Calculated properties

Task: estimate the r2SCAN + T-matrix and Boltzmann transport result for a zinc substitutional on silicon in β-silicon nitride in No. 176 (defects of charge -2 at 1×10²⁰ cm⁻³, no scattering by free electrons or holes, mean over crystal directions) (remark: this method missed its lab check on dopants that give free carriers; may not be converged in the phonon mesh; this method makes the pure crystal's conductivity far too high).
Answer: κL (300 K, defect mass perturbation only) 134 W m⁻¹ K⁻¹

Q: What does ωB97X-D3(BJ) give for gaseous WO2(C2H5)Cl?
A: The permanent electric dipole moment (μ) is 3.32 D.

Task: estimate the r2SCAN+rVV10 result for SiH3(NEt2) adsorbed on α-quartz SiO2(0001) with 9.7 geminal silanols per nm² (molecular adsorption, coverage 0.70 nm⁻²).
Answer: net Bader charge of the adsorbate 0.10 e and vacuum level shift ΔE_vac due to adsorption -0.57 eV

Q: What does r2SCAN meta-GGA give for Mg substituting for Mo at the (112)[1-10] symmetric tilt grain boundary in C11b MoSi2 (2.44 solute atoms per nm²)?
A: The nearest-neighbor Mg-Si distance (shortest) is 2.69 angstrom, the net Bader charge of the Mg solute atom is 1.63 e and the normal expansion relative to the clean grain boundary is 0.20 angstrom.

Q: What does r2SCAN+rVV10//rev-vdW-DF2 give for the reaction Al(CH3)3* → Al(CH3)2* + CH3* on Al-terminated θ-CuAl2(001) precovered with 2.2 dmap per nm² (1.83 nm² cell, dmap: 1-dimethylamino-2-propoxide) (remark: the same calculation in rev-vdW-DF2 missed its lab check on clean surfaces' barriers; the surface itself rearranges; the layer rearranges into a higher form than its reference, and a lower one may exist; getting through the layer probably has a higher barrier)?
A: The Ea from the adsorbed reactant is 0.89 eV and the apparent activation energy relative to the gas-phase reactant is -0.39 eV.

Q: What does r2SCAN molecular dynamics give for the Si recoil in silicon in No. 227 (PKA bonded to 4 Si, 144-atom supercell, T = 0 K, recoil about 3° off [2̄1̄1̄] and 59° from the direction to a bonded neighbor, impact parameter 0.8 Å with the Si atom 4.4 Å ahead, single trajectory at a PKA energy of 11.9 eV)?
A: The time of maximum E_pot is 106.5 fs, the recoil atom displacement at peak potential energy is 3.75 angstrom and the minimum Si–Si pair separation r_min attained in the simulation box is 2.08 angstrom.

Task: estimate the optB88-vdW//rev-vdW-DF2 result for SiI3N(C(CH3)(NCH(CH3)2))(CH(CH3)2) adsorbed on Ni-terminated δ-Ni2Si(100) (axes b < a < c) (remark: the same calculation in rev-vdW-DF2 missed its lab check on binding energies; a lower, chelated state may have been missed).
Answer: G_ads (harmonic), 10 Pa, 200 °C -0.49 eV, G_ads (harmonic), 10 Pa, 300 °C -0.16 eV and G_ads (harmonic), 10 Pa, 400 °C 0.17 eV

Task: estimate the CCSD(T)//ωB97X-D3(BJ) result for the gas-phase ion-pair formation e⁻ + Ir(OMe)3 → Ir(OMe)2⁻ + OCH3⁺ (rearranged) + e⁻ (remark: not checked against measurements).
Answer: reaction threshold energy from thermochemistry at 0 K 8.24 eV